{"compound": "thermal atomic layer deposition of IrSi on the silicon-terminated (011) surface of IrSi (lattice constants b < a < c) from Ir(acac)(CO)2 followed by SiH3CH3", "system": "doses: 10 Pa for 2 s then 100 Pa for 10 s, with 5 s purges, acac: acetylacetonate", "method": "a mean-field microkinetic model on r²SCAN+rVV10//rev-vdW-DF2 (worse than guessing on published processes)", "remark": "this model missed its lab check; growth from the precursor alone may be false; the precursor already loosens a ligand as it lands; the model has no sink for the precursor's carbon, so any that stays limits growth; saturation is unsure, as dense layers rebuild the surface; self-limited growth, off the film's composition; the amount may depend on the film's assumed reach; growth that counts as self-limited may still rise with the dose", "net Ir growth per cycle (400 °C) [atoms/nm²]": 17, "net Si growth per cycle (400 °C) [atoms/nm²]": 28}
{"compound": "wurtzite Al0.75Sc0.25N co-doped with Zn (2.08% of cation sites) and Si (2.08% of cation sites)", "system": "fully relaxed, single Al34Sc12SiZnN48 SQS", "method": "HSE06 on r²SCAN+rVV10 geometries", "remark": "this method missed its lab check", "computed band gap (counting any defect levels) [eV]": 4.6}
{"compound": "the reaction H2* → 2 H* on Mo(110)", "method": "harmonic transition-state theory on RPBE//rev-vdW-DF2", "remark": "it probably has a faster way to split", "log10 of the forward rate constant in s⁻¹ (200 °C)": 12.9, "log10 of the forward rate constant in s⁻¹ (300 °C)": 12.9, "log10 of the forward rate constant in s⁻¹ (400 °C)": 12.9, "log10 of the backward rate constant in s⁻¹ (300 °C, per site at unit coverages)": 5.2, "log10 of the reaction probability per collision from the gas (300 °C)": -0.3}
{"compound": "β-silicon nitride", "system": "pair made of carbon substituting for silicon and magnesium substituting for silicon, charge 0, C1 symmetry, local vibrational mode: the highest of 4 found about its light atoms, mainly a stretch of N-C", "method": "DFT (r2SCAN)", "remark": "further local modes may be missing", "share of the mode's kinetic energy (on the defect's C)": 0.59, "share of the mode's kinetic energy (on an N 1.32 Å from the defect's C)": 0.36, "angle of the motion from the c axis (for the defect's C) [degrees]": 37}